formula; space group; method; spectral reflectance R(λ) at 450 nm [%]; spectral reflectance R(λ) at 550 nm [%]; spectral reflectance R(λ) at 633 nm [%]; spectral reflectance R(λ) at 650 nm [%]
WCr; Pm-3m; DFT (r2SCAN); 59; 58; 57; 57
PaHSeCl; R3m; r2SCAN+rVV10; 27; 22; 19; 18
LaMgCuGa2; I-4m2; DFT (r2SCAN); 50; 50; 54; 55
NbNiB3; Cmcm; DFT (r2SCAN); 51; 56; 54; 53
CaCo2Si2; I4/mmm; DFT (r2SCAN); 44; 36; 47; 48
NbW4Si10; I4/mmm; DFT (r2SCAN); 52; 47; 44; 43
Y2PtSn4; Amm2; DFT (r2SCAN); 54; 55; 57; 57
RhCuGa2; Cmme; DFT (r2SCAN); 54; 54; 56; 56
Ta2ZnAl3; P6_3/mmc; DFT (r2SCAN); 50; 50; 53; 54
BaPd3Bi; Imma; r2SCAN+rVV10; 48; 50; 51; 51
ordered Mg0.5Zn0.5RhGa; P-3m1; DFT (r2SCAN); 43; 49; 48; 49
PrZnSn; P63/mmc; DFT (r2SCAN); 50; 47; 51; 52